DFT results

Calculations on aluminum replacing tin in cassiterite (O<sub>2</sub>Sn) (charge -1, atom: Sn with 6 O at 2.05 to 2.10 Å, 3.1 Å from the defect) with HSE06 ΔSCF on r²SCAN geometries (remark: such values missed their lab check, which had only other elements) yield a Sn 3d binding energy shift with respect to the pristine bulk of -0.40 eV.